When the reaction H2S → SH* + H* (dissociative adsorption) on clean (110) surface of InAs (slab model with a 1.57 nm² lateral cell) is calculated with r²SCAN+rVV10, the H-As bond length of the newly formed bond in the product is 1.52 angstrom and the S-In bond length of the newly formed bond in the product is 2.61 angstrom.